First-principles data

Zn5Mg3S5Se3 (space group P3m1), neutral zinc on the magnesium site (Zn(Mg)) (site 3 of 3), 48-atom cell by DFT (PBEsol) → calculated widest band gap in the vicinity of the Fermi level 1.441 eV, calculated occupied-unoccupied gap 1.441 eV
Mg3In2SnO8 (space group Cm), neutral O vacancy (site 5 of 8), 28-atom cell, from the pure elements by r2SCAN+D3(BJ)-ATM → defect formation energy 4.88 eV
BaN6 (0 1 0) surface (space group P21/m), 4.3 Å film by DFT (LDA) → calculated minimum direct energy gap 3.584 eV
In2Zn2S5 (space group R3m), two-dimensional (2D) nanosheet, 2 layers by PBEsol+D3 (remark: doubtful) → vacuum work function 7.19 eV